Calculated properties

We ran r2SCAN+rVV10 on C₁₉H₁₅NO₂S [#2] and found that its m*h,a is 1.5 m_e. We ran r2SCAN on Tl₂Cu₃(SeO₃)₆ [#2] and found that its hole effective mass at 29° from the a axis is 8.6 m_e and its hole effective mass at 40 degrees from the direction perpendicular to the ab plane is 40 m_e. We ran r2SCAN+U on RbLiCoO3 [Cmcm] and found that its effective mass of holes in the c direction is 6.9 m_e, its m*h,a is 7.9 m_e and its hole effective mass along the b axis is 13 m_e. When K₂SeI₆ [#87] is calculated with r2SCAN+rVV10, the hole effective mass in the ab plane is 0.71 m_e. We ran r2SCAN+rVV10 on RbBaInP₂ [#12] and found that its hole effective mass along the b axis is 0.22 m_e, its hole effective mass at 8° from the a axis is 1.7 m_e and its hole effective mass at 8 degrees from the direction perpendicular to the ab plane is 22 m_e. When Rb4Y3InO8 [R-3m] is calculated with r2SCAN, the hole effective mass in the ab plane is 2.5 m_e and the effective mass of holes in the c direction is 3.9 m_e. We ran r2SCAN+U on FeSnWO₆ [#15] and found that its hole effective mass along the b axis is 12 m_e and its effective mass of holes in the c direction is 26 m_e. When Tl2TbBiS4 [P2/m] is calculated with r2SCAN+rVV10, the hole effective mass at 3 degrees from the direction perpendicular to the ab plane is 0.29 m_e, the hole effective mass at 3° from the a axis is 0.60 m_e and the hole effective mass along the b axis is 0.64 m_e.